{"compound": "Ga3CuNi2Hf3", "space_group": "P-62m, hexagonal", "method": "r²SCAN", "cell volume per atom [Å3/atom]": 15}